Calculated properties

HSE06 hybrid DFT predicts that MgZnGa (F-43m) (remark: without LO-TO splitting) has a highest optical phonon frequency at Γ of 230 cm-1.
r2SCAN meta-GGA gives PtTl2Br4Cl2 (I4/mmm) (remark: doubtful) an orientationally averaged effective hole mass (harmonic average) of 1.081 m0.